At the optB88-vdW//rev-vdW-DF2 level, Al/Co-terminated CoAl(110) with adsorbed CH3CH(CH3)NCCHNC(CH)CH3 (remark: the same calculation in rev-vdW-DF2 missed its lab check; the program warned about an electronic state) shows a reaction energy to form it from the gases CH4, NH3 and H2 of 6.39 eV.